[HSE06] diamond cubic silicon in Fd-3m, complex of substitutional Pt and substitutional Te, charge +1, spin 1/2, about Cs symmetry, nucleus: Si with 4 Si at 2.35 to 2.37 Å, 5.97 Å from the atom with the most spin, mean of 2 alike: Voronoi spin population of the atom = 0.022 electrons, net s-electron spin within the atom's projector augmented-wave sphere = 0.002 electrons, p contribution to the site's PAW-sphere spin magnetisation = 0.008 electrons, d-orbital spin population in the atom's PAW sphere = 0.001 electrons
[HSE06 on r2SCAN geometries] amorphous La2Si2O7 with one added Ni atom, electron chemical potential at midgap (remark: not checked against measurements; a learned potential made the glass): stable charge state q = 1 e
[HSE06 on r2SCAN geometries] amorphous oxide with a metal composition of In:Ga:Zn = 2:1:3, O atom (bonded to 2 In and 1 Ga at 1.91 to 2.41 Å), quenched structure 5, no defects (remark: such values missed their lab check; a learned potential made the glass): ¹⁷O quadrupolar coupling constant C_Q = 6.04 MHz
[HSE06 on r2SCAN geometries] amorphous oxide of In and Ga in the atomic ratio 3:1, O atom (bonded to 3 In and 1 Ga at 1.93 to 2.46 Å), quenched structure 6, no defects (remark: such values missed their lab check; a learned potential made the glass; the sign means little, as η is near 1): ¹⁷O quadrupolar coupling constant C_Q = -3.11 MHz
[HSE06] alpha-Al2O3 in R-3c, interstitial Ni, charge +2, spin 1, about S6 symmetry, nucleus: Al with 6 O at 1.82 to 1.98 Å and 1 Ni at 2.24 Å, 2.24 Å from the atom with the most spin, mean of 2 alike (remark: the isotropic part lacks core polarization): isotropic hyperfine parameter a for ²⁷Al = -5.38 MHz, axial part b of the aluminum-27 hyperfine interaction (A∥ = A_iso + 2b) = 1.11 MHz
[PBEsol ΔSCF on HSE06 geometries] SiO2 on Si(001) under 1.5% biaxial tension, Si atom (bonded to 2 O at 1.63 to 1.66 Å and 2 Si at 2.37 to 2.43 Å; 3.8 Å from the defect's centre; 2.1 Å into the Si from the interface) at a Si vacancy (charge 0; 2.1 Å into the Si from the interface) in a stack (remark: atoms' shifts narrowly missed their lab check; one small model of the interface; atoms move off their sites; the frozen core made Si's shifts 12% too large in test molecules): Si 2p binding energy shift with respect to the average in the interior of defect-free silicon = 1.46 eV, initial-state part of ΔEB(Si 2p) w.r.t. the mean EB of interior sites in the Si with the defect absent = 0.89 eV, final-state shift ΔEFS(Si 2p) from the mean line inside defect-free Si = 0.57 eV
[G0W0@ωB97X-D3(BJ)//ωB97X-D3(BJ)] gaseous ZrCpMe, name: (cyclopentadienyl)(methyl)zirconium (remark: not checked against measurements): binding energy of occupied level 13, counted from the highest, with levels of like energy grouped = 22.6 eV, binding energy of occupied level 14, counted from the highest, with levels of like energy grouped = 26.9 eV, binding energy of occupied level 15, counted from the highest, with levels of like energy grouped = 35.0 eV, binding energy of occupied level 16, counted from the highest, with levels of like energy grouped = 36.1 eV
[LAK on r2SCAN geometries] amorphous oxide of In and Ga in the atomic ratio 1:2, O atom (bonded to 3 Ga; 3.52 Å from the defect) at an O vacancy holding one H (charge +1; as H on metal; the missing O was bonded to 1 In and 3 Ga; nearest metals Ga at 1.9 Å, Ga at 1.9 Å, Ga at 2.2 Å, In at 2.3 Å and Ga at 3.4 Å) (remark: such values missed their lab check; a learned potential made the glass; the sign means little, as η is near 1): ¹⁷O quadrupolar coupling constant C_Q = -3.13 MHz
[r2SCAN+rVV10] hydroxylated hexagonal La2O3(0001), with 10.0 OH per nm², band of the bend of OH bonded to three La (the highest in wavenumber of 3 such; one mode per cell) at the reacting site before the step O-HfCl3* + H2O → O-HfCl2(OH)* + HCl (earlier: HfCl4 binds at O-H and loses Cl as HCl), 1.2 nm² cell (remark: such values missed their lab check in r2SCAN+rVV10; one of several forms of this termination): harm. freq. = 669 cm-1, ω_harm (D in place of H) = 491 cm-1
[RPBE//rev-vdW-DF2] Pt(C2H4)F5/Pt(111) adsorption system (remark: the same calculation in rev-vdW-DF2 missed its lab check; some starts fell apart, so it may be short-lived): E_f (vs. Pt(s), CH4(g), HF(g), H2(g)) = 7.03 eV
[transition-state theory on r2SCAN+rVV10] single Zr adatom on the Mo(211) surface (remark: this method missed its lab check on barriers; the program warned about an electronic state; the slab's magnetism may be an artefact; the prefactor is assumed, and may be tenfold off): adatom-surface atom exchange rate per path at 25 °C = 6.8e-15 s⁻¹, adatom-surface atom exchange rate per path at 100 °C = 1.5e-09 s⁻¹, adatom-surface atom exchange rate per path at 250 °C = 0.0018 s⁻¹, adatom-surface atom exchange rate per path at 400 °C = 4.2 s⁻¹
[HSE06] zinc blende ZnSe, substitutional Au on the Zn site, energetically preferred configuration in each charge state (remark: not checked against measurements): formation energy change ΔE_form at the VBM for defect charge +1 and a -1.5% hydrostatic change in cell volume = 44 meV, formation energy change ΔE_form at the VBM for defect charge +1 and a +1.5% hydrostatic change in cell volume = -43 meV, formation energy relative to the unstrained crystal at -2% biaxial strain in the (001) plane, most stable orientation, defect charge +1, Fermi energy at the valence band edge = 7 meV, ΔE_form (-1% strain, uniaxial stress ∥ [110], q = +1, EF at VBM, most stable orientation) = 43 meV, ΔE_form (+1% strain, uniaxial stress ∥ [110], q = +1, EF at VBM, most stable orientation) = -29 meV
[r2SCAN on HSE06 geometries] h-boron nitride, complex of substitutional Al on the B site and a B antisite on the N site, at the measured lattice, charge +3, spin 1/2, about Cs symmetry, nucleus: N with 3 B at 1.52 Å and 1 Al at 1.98 Å, 4.0 Å from the atom with the most spin (remark: in a test radical the isotropic part was over 25% off the all-electron value): ¹⁴N isotropic hyperfine coupling constant = 10.7 MHz, ¹⁴N anisotropic hyperfine constant b (A∥ = a + 2b) = 1.09 MHz
[r2SCAN] amorphous oxide of Ga and Zn in the atomic ratio 1:2, Ga atom (bonded to 4 O; 3.79 Å from the defect) at interstitial H (charge +1; as a hydroxyl; nearest metals Zn at 2.3 Å, Zn at 2.4 Å, Ga at 2.5 Å, Zn at 2.8 Å and Zn at 3.0 Å) (remark: not checked against measurements; a learned potential made the glass; without the cell's charged background, about 0.2 eV higher per unit of positive charge; with the core hole its sign may differ): initial-state Ga 1s core-level binding energy shift relative to the Ga average in the defect-free film = 0.21 eV, Ga 1s binding energy shift in the initial-state approximation, relative to the same atom without the defect = -0.07 eV
[ωB97M-V/C-PCM//B3LYP-D4] aqueous Si-O scission with H3PO4 as the etching species (Si(OH)2F-OSi(OH)3 cluster for SiO2), no additional explicit waters, 1 M etchant, associative pathway (remark: this method missed its lab check; the change with temperature is unreliable): log₁₀(k_TST/s⁻¹) per bond (80 °C, [etchant] = 1 M) = 2.9, log₁₀(k_TST/s⁻¹) per bond (160 °C, [etchant] = 1 M) = 2.9
[PBEsol] Co in Fm-3m, solute Al on the (111) surface, unreconstructed, with the B step (close-packed, with a triangular microfacet), on the vicinal (332) surface with terraces 11.3 Å wide, one Al per 7.3 Å of step, with Al as an adatom on the terrace, in an fcc hollow: magnetic moment on the Al atom = 0.0 μ_B
[B3LYP-D4/C-PCM] second transition state in the aqueous cleavage of the Si-Si bond of Si(OH)2-Si on an edge of a ten-atom cage cut from silicon and capped with H, as on a (100) face (a cluster model of silicon) by OH⁻ with N(CH3)4⁺, 3 further explicit waters, etchant at 1 mol/L, its parts already together, associative path; at this point: Si-Si breaks: Si–Si(leaving group) distance = 2.724 Å, unsigned wavenumber of the imaginary mode = 118 cm-1
[HSE06] baddeleyite-type hafnia, complex of substitutional F on the O site and substitutional In on the Hf site, O site surrounded by 3 Hf atoms averaging 2.08 Å away, m_tot(q = +1) = 1 μB, m_tot(q = 0) = 0 μB (remark: such energies were too low in their lab check): vertical transition energy for radiative electron capture, initial charge state +1 = 4.12 eV
[r2SCAN] amorphous oxide of Ga and Zn in the atomic ratio 1:1, Zn atom (bonded to 4 O; 3.70 Å from the defect) at an O vacancy holding two H (charge +2; as one H on metal and a hydroxyl; the missing O was bonded to 2 Ga and 1 Zn; nearest metals Ga at 1.5 Å, Zn at 2.4 Å, Ga at 2.5 Å, Zn at 3.1 Å and Zn at 3.3 Å) (remark: such values missed their lab check; a learned potential made the glass; the sign means little, as η is near 1): ⁶⁷Zn C_Q = 19.6 MHz, electric-field-gradient (EFG) asymmetry η = 0.93
[transition-state theory on r2SCAN+rVV10] a-Si:H with C_H = 10 at.% (simulation cell: H12Si108), one NH3 molecule, at one cell's bottleneck, in a ring of 16 Si atoms, centred 0.81 Å from the nearest atom of the undisturbed glass, closest contact H to H 1.64 Å (remark: not checked against measurements; a learned potential made the glass; for the intact gas, which may also react with the glass; uncertain by an order of magnitude or more; a real film may be far more permeable): log10 P at 200 °C for that cell (dilute-gas permeability P in mol/(m·s·Pa)) = -28.2, log10 P at 400 °C for that cell (dilute-gas permeability P in mol/(m·s·Pa)) = -24.5
[LAK on r2SCAN geometries] amorphous-phase Ga2O3, O atom (bonded to 3 Ga; 2.84 Å from the defect) at an O vacancy holding one H (charge -1; as H on metal; the missing O was bonded to 3 Ga; nearest metals Ga at 1.6 Å, Ga at 1.9 Å, Ga at 2.1 Å, Ga at 3.2 Å and Ga at 3.4 Å) (remark: such values missed their lab check; a learned potential made the glass; metals trap two of the electrons): ¹⁷O quadrupolar coupling constant C_Q = 5.41 MHz
[ωB97M-V/SMD//B3LYP-D4] aqueous Sc-N scission with HCl as the etching species (Sc(OH)F(H2O)-NHSc(OH)2(H2O) cluster for ScN), route starting with metal binding of the new group, in 1 M pre-associated etchant with 3 extra explicit solvent waters (remark: this method missed its lab check; includes the metal's uptake of water; the metal may hold too few waters; forms with a further bridge, which can be much lower, were left out): electronic energy of the pre-reaction complex with respect to the separated reactants = -208.9 kJ/mol, ΔE_elec of TS1 (Sc-Cl formation) vs. separated reactants = -181.5 kJ/mol, reaction intermediate electronic energy (bond not yet cleaved, incoming non-water group coordinated to the metal, zero at infinitely separated reactants) = -207.6 kJ/mol, electronic energy of TS2 (Sc-N bond cleavage and H transfer) relative to the separated reactants = -152.5 kJ/mol, ΔEel(separated reactants → product complex) = -257.9 kJ/mol
[HSE06] F_S in free-standing monolayer 2H-MoS2 under 2% biaxial tensile strain (remark: not checked against measurements): ΔHf of the neutral defect from F2 gas and α-S = -0.31 eV
[r2SCAN+rVV10] rhombohedral bismuth(III) telluride, Mo at an interstitial site: nearest-neighbor Mo-Te distance (charge state +3) = 2.85 Å